{"compound": "PdNiBa2N", "space_group": "P4/mmm, tetragonal", "method": "r2SCAN", "shear modulus [GPa]": 29.3, "Young's modulus [GPa]": 76.5, "Poisson ratio": 0.30, "density [g/cm³]": 6.56, "hydrostatic bulk modulus [GPa]": 62.7, "universal anisotropy index": 2.2}
{"compound": "Sc3Zr3RhTe2", "space_group": "P-62m", "method": "r2SCAN", "plasma frequency [eV]": 2.72, "rms Fermi velocity [×10⁵ m/s]": 2.74, "resistivity times mean free path [×10⁻¹⁶ Ω m²]": 21.7, "lowest plasma frequency [eV]": 1.24, "highest plasma frequency [eV]": 4.36, "resistivity times mean free path along best axis [×10⁻¹⁶ Ω m²]": 9.10}
{"compound": "RhBaSb", "space_group": "P2_13, cubic", "method": "r2SCAN+rVV10", "states at the Fermi level [per eV per atom]": 0.25}
{"compound": "Pa2LuO6", "space_group": "Immm, orthorhombic", "method": "r2SCAN", "magnetisation [T]": 0.10, "spin polarisation at Fermi level [%]": 97}
{"compound": "Al16Co7Sc6", "space_group": "Fm-3m, cubic", "method": "r2SCAN", "elastic constant (C11) [GPa]": 225, "elastic constant (C12) [GPa]": 84.2, "elastic constant (C44) [GPa]": 106}
{"compound": "Ti2V4Al3C3", "space_group": "C2/c", "method": "r2SCAN", "mean Bader charge (Ti) [e]": 1.42, "mean Bader charge (V) [e]": 1.05, "mean Bader charge (Al) [e]": -0.50, "mean Bader charge (C) [e]": -1.85}
{"compound": "PtAgAsO6", "space_group": "P-31c, trigonal", "method": "r2SCAN", "resistivity times mean free path along worst axis [×10⁻¹⁶ Ω m²]": 135}
{"compound": "AgNa5S3", "space_group": "C2/c, monoclinic", "method": "r2SCAN", "mean electron mass [electron masses]": 0.28}